First-principles data

| formula | case | method | remark | ¹⁷O quadrupole coupling constant (C_Q) [MHz] | asymmetry parameter of the nuclear quadrupole interaction |
|---|---|---|---|---|---|
| low-density amorphous InGaZnO4 (4.75 g/cm³) | O atom (bonded to 1 In and 2 Ga at 1.79 to 2.08 Å), pristine structure from quench run 7 | r²SCAN | such values missed their lab check; a learned potential made the glass | 4.51 | 0.28 |